Simulation summary

Compound; Symmetry; Case; Method; Remark; Surface energy γ [J/m^2]
ordered Sb2Se1.5Te1.5 (001) surface; Immm, #71; 10.8 Å film; HSE06; doubtful: it includes the strain energy of another functional's geometry; 0.08
TiV2; I4/mmm; (110) surface, 8.6 Å film; r²SCAN+D3(BJ)-ATM; -; 2.63
Cs2CaClI3 (100) surface; Immm, #71; 10.7 Å film; PBEsol; -; 0.16
ZnReF6 (zinc rhenium fluoride); R-3, #148; (11-20)-oriented surface, 7.8 Å film; r2SCAN; -; 0.78
AcOH (10-10) surface; R-3m, #166; 3.6 Å film; LDA; doubtful: it includes the strain energy of another functional's geometry; 1.03
ZnSeF; C2; (100) surface, 17.0 Å film; HSE06; -; 0.31
Mo-Cr compound Mo3Cr4; I4/mmm, #139; (110)-oriented surface, 4.2 Å film; HISS; doubtful: it includes the strain energy of another functional's geometry; 3.49
V-Sn compound V2Sn; I4/mmm, #139; (101)-oriented surface, 15.2 Å film; HSE12; doubtful: it includes the strain energy of another functional's geometry; 1.95
CuCdAlS3 (copper cadmium aluminum sulfide); Cm, #8; (010)-oriented surface, 7.6 Å film; HSE06; -; 0.43
Co3Si (cobalt silicide); Pmmn, #59; (100)-oriented surface, 4.0 Å film; PET-OMat-S (machine-learned potential); -; 1.82
IrN2 (iridium pernitride); P2_1/c, #14; (010)-oriented surface, 4.9 Å film; MACE-MPA-0+D3(BJ) (machine-learned potential); doubtful; 1.49
NaAuO2; Cmcm; (100) surface, 3.6 Å film; LDA; doubtful: it includes the strain energy of another functional's geometry; 0.31
Ca3PtAl3Sn2; P-62m; (10-10) surface, 12.5 Å film; r²SCAN+SOC; doubtful: it includes the strain energy of another functional's geometry; 0.90
wolframite-type magnesium molybdate (010) surface; -; 5.7 Å film; CHGNet 0.3.0 (machine-learned potential); -; 0.33
PtBi2Se (platinum bismuth selenide); R-3m, #166; (11-20)-oriented surface, 5.9 Å film; SevenNet-0 (machine-learned potential); -; 0.43
ordered Ta0.5Nb0.5W0.5Mo0.5 (110) surface; P4mm, #99; 9.0 Å film; r2SCAN; -; 2.89
ordered ScTe0.5Se0.5 (11-20) surface; P-6m2, #187; 5.8 Å film; HISS; doubtful: it includes the strain energy of another functional's geometry; 0.81
Ir2Rh3; P21/m; (010) surface, 5.7 Å film; HISS+SOC; doubtful: it includes the strain energy of another functional's geometry; 3.08
Au3InSb2; I4/mmm; (110) surface, 11.2 Å film; MS-B86bl; doubtful: it includes the strain energy of another functional's geometry; 0.42
LaCoC (lanthanum cobalt carbide); P2_1/c, #14; (001)-oriented surface, 11.1 Å film; LDA; -; 1.62
Cr-Ir-Pd compound CrIr2Pd; R-3m, #166; (11-20)-oriented surface, 4.0 Å film; r2SCAN; -; 2.64
ordered Hg0.5Zn0.5S (010) surface; Pmc2_1, #26; 6.9 Å film; HSEsol; doubtful: it includes the strain energy of another functional's geometry; 0.26
BaGeOsO6 (11-20) surface; P312, #149; 7.7 Å film; HSE06; -; 0.36
Sr2HfTe4 (strontium hafnium telluride); Pbam, #55; (010)-oriented surface, 13.1 Å film; HSE06; -; 0.46
TlCdBr3 (thallium cadmium bromide); Pnma, #62; (001)-oriented surface, 22.8 Å film; HSE06; -; 0.07
RuNiSi (ruthenium nickel silicide); Pnma, #62; (100)-oriented surface, 8.2 Å film; r²SCAN+rVV10; -; 3.02
CaZrO3; Cmcm; (010) surface, 5.2 Å film; HSE06; -; 1.70
Heusler ScPd2Pb (110) surface; -; 7.0 Å film; r²SCAN+rVV10; doubtful: it includes the strain energy of another functional's geometry; 1.26
Ti-Ta-W compound TiTa6W5; Immm, #71; (001)-oriented surface, 20.5 Å film; PBEsol; -; 3.05
Y-Cu-In compound Y3Cu2In3; P-62m, #189; (10-10)-oriented surface, 12.9 Å film; HSE03; doubtful: it includes the strain energy of another functional's geometry; 1.32
LaRu2GeSi (100) surface; I4mm, #107; 8.5 Å film; HSE12; doubtful: it includes the strain energy of another functional's geometry; 2.20
Mg3Hf2TiN6 (magnesium hafnium titanium nitride); C2/m, #12; (100)-oriented surface, 6.6 Å film; HSE06; -; 1.17